DFT results

Calculations on TlHgAu(CN)3 (C2/m, No. 12) with r²SCAN+rVV10 yield a net magnetic moment μ of 0.00 μ_B/atom.
Calculations on Ba2BiTaO6 (R-3, No. 148) with r²SCANh yield a net magnetic moment μ of 0.00 μ_B/atom.
Calculations on CsScHfO4 (I-4) with DFT (r2SCAN) yield a net magnetic moment μ of 0.00 μ_B/atom.
With DFT (PBE), we obtain for Tl3TaS4 (I-43m, No. 217) a net magnetic moment μ of 0.00 μ_B/atom.
Calculations on Be3GaAsTe3 (R3m, No. 160) with r²SCAN+rVV10 yield a net magnetic moment μ of 0.00 μ_B/atom.
With DFT (r2SCAN), we obtain for Th3Os3Ir4B2 (R3m, No. 160) a net magnetic moment μ of 0.13 μ_B/atom.
Calculations on KLiSrH4 (I4mm, No. 107) with DFT (r2SCAN) yield a net magnetic moment μ of 0.00 μ_B/atom.
Calculations on CsSnBr3 (P4/mbm, No. 127) with r²SCAN+rVV10 yield a net magnetic moment μ of 0.00 μ_B/atom.
With DFT (PBE), we obtain for LaCo2Pt3 (P6/mmm) a net magnetic moment μ of 0.00 μ_B/atom.
Calculations on rocksalt TmP with DFT (PBE) (remark: 4f moments left out) yield a net magnetic moment μ of 0.00 μ_B/atom.
Calculations on Cs2MgSiS4 (C2, No. 5) with DFT (PBE) yield a net magnetic moment μ of 0.00 μ_B/atom.
With DFT (r2SCAN), we obtain for EuPd2Ga (Cmcm) (remark: the magnetic order is undecided) a net magnetic moment μ of 1.75 μ_B/atom.
With DFT (r2SCAN), we obtain for Nb3AuH3 (Pm-3n, No. 223) a net magnetic moment μ of 0.00 μ_B/atom.
With hybrid DFT (HSE06), we obtain for Rb2Sn2IF5 (Cm, No. 8) a net magnetic moment μ of 0.00 μ_B/atom.
With r²SCAN+U, we obtain for MnVBr4 (P2_1/c, No. 14) a net magnetic moment μ of 0.00 μ_B/atom.
With DFT (r2SCAN), we obtain for Ho6RhAu2 (P-62m, No. 189) (remark: 4f moments left out) a net magnetic moment μ of 0.00 μ_B/atom.
With DFT (r2SCAN), we obtain for ZnAlO(PO4) (C2/m, No. 12) a net magnetic moment μ of 0.00 μ_B/atom.
Calculations on CsKYTaO5 (P4/nmm) with DFT (r2SCAN) yield a net magnetic moment μ of 0.00 μ_B/atom.
With r²SCAN+U, we obtain for BaV(BO3)2 (R-3, No. 148) a net magnetic moment μ of 0.10 μ_B/atom.
With DFT (r2SCAN), we obtain for ReMn6Ir6 (I4mm, No. 107) a net magnetic moment μ of 0.00 μ_B/atom.
With DFT (r2SCAN), we obtain for LaMnCuGe2 (Cccm, No. 66) a net magnetic moment μ of 0.00 μ_B/atom.
Calculations on Ba2SrWO6 (C2/m, No. 12) with DFT (PBEsol) yield a net magnetic moment μ of 0.00 μ_B/atom.
With DFT (r2SCAN), we obtain for Ag2InGaTe4 (I-4) a net magnetic moment μ of 0.00 μ_B/atom.
With DFT (r2SCAN), we obtain for NiAs-type AlP (P63/mmc) a net magnetic moment μ of 0.00 μ_B/atom.